Calculated properties

1. coesite (silicon dioxide) [C2/c]: G₀W₀@r2SCAN smallest direct bandgap in single-shot GW (G₀W₀) with spin–orbit effects 9.75 eV, theoretical E<sub>g</sub>,dir − E<sub>g</sub> (G0W0+SOC) 0.21 eV
2. (10-11) YSiAsO<sub>6</sub> surface [P312]: r2SCAN γ<sub>surf</sub> 1.24 J m-2
3. ZrBe<sub>2</sub> [P6/mmm], compare: mixture: RPBE RPBE band gap 0.00 eV
4. ThPt<sub>15</sub>In<sub>2</sub>Sn<sub>2</sub> [P2/m]: r2SCAN formation enthalpy -0.55 eV per atom
5. cadmium titanium oxide (CdTiO<sub>3</sub>) [Pnma]: r2SCAN with the gap of HSE06, with independent particles film k at 248 nm 1.18, film n at 248 nm 3.20
6. Ca<sub>3</sub>Ta<sub>2</sub>Nb<sub>4</sub>O<sub>12</sub> [Pmm2]: PBEsol ρ 6.69 g/cm3, energy relative to the most stable decomposition products -2 meV per atom
7. CsAl(CN<sub>2</sub>)<sub>2</sub> [P4<sub>1</sub>22]: HSE06 theoretical E<sub>g</sub> 5.21 eV
8. ordered Sn<sub>0.5</sub>Ge<sub>0.5</sub>Te [R3m]: r2SCAN+rVV10 ρ 6.28 g/cm3, energy relative to the most stable decomposition products 28 meV per atom, energy of cohesion 3.28 eV per atom